According to PET-MAD-S 1.6 (machine-learned potential), RbNaGeF6 [P312] (remark: without LO-TO splitting) has a maximum zone-center phonon frequency (no LO-TO splitting) of 593 cm⁻¹.
At the GGA-PBEsol level, NpIr2Ge2 [I4/mmm] (remark: without LO-TO splitting) shows a maximum zone-center phonon frequency (no LO-TO splitting) of 295 cm⁻¹.
According to HSE12s, MgAg2HfSe4 [I-4] (remark: without LO-TO splitting) has a maximum zone-center phonon frequency (no LO-TO splitting) of 268 cm⁻¹.
According to MACE-MPA-0 (machine-learned potential), La4Co2Cu [R-3m] (remark: without LO-TO splitting) has a maximum zone-center phonon frequency (no LO-TO splitting) of 152 cm⁻¹.
According to PET-OMAD-S (machine-learned potential), Sr4In4AsP3 [Pm] (remark: without LO-TO splitting) has a maximum zone-center phonon frequency (no LO-TO splitting) of 309 cm⁻¹.
According to PET-OMAD-S+D3(BJ) (machine-learned potential), Rh8Al5Ga3 [R3] (remark: without LO-TO splitting) has a maximum zone-center phonon frequency (no LO-TO splitting) of 378 cm⁻¹.
According to PET-MAD-S 1.6 (machine-learned potential), Li2HgSnS2Se2 [Fmm2] (remark: without LO-TO splitting) has a maximum zone-center phonon frequency (no LO-TO splitting) of 385 cm⁻¹.
According to HSE, Pd2CuGa [P4/mmm] (remark: without LO-TO splitting) has a maximum zone-center phonon frequency (no LO-TO splitting) of 221 cm⁻¹.